Simulation summary

AlFeCo in No. 107
functional: r²SCAN-L
remark: doubtful: it includes the strain energy of another functional's geometry
enthalpy of formation: -0.30 eV/atom

Pt5La in No. 160
functional: DFT-PBEsol
enthalpy of formation: -0.56 eV/atom

W7V in No. 123
functional: RPA@r²SCAN
enthalpy of formation: -0.05 eV/atom

Ge3SSe2Te3 in No. 156
functional: N12
remark: doubtful: it includes the strain energy of another functional's geometry
enthalpy of formation: -0.01 eV/atom

HfCaN2 in No. 141
functional: DFT-PBEsol
enthalpy of formation: -1.66 eV/atom

ZrHfFeLiO6 in No. 146
functional: DFT-r2SCAN
enthalpy of formation: -2.90 eV/atom

Pb2Y in No. 141
functional: r²SCAN+SOC
enthalpy of formation: -0.30 eV/atom
experiment: Pb2Y (phase not stated): formation enthalpy -111.7 kJ/mol, or -0.3859 eV/atom (direct isoperibol calorimetry)

Mg2SbP3 in No. 36
functional: PBEsol+D3(BJ)
enthalpy of formation: -0.09 eV/atom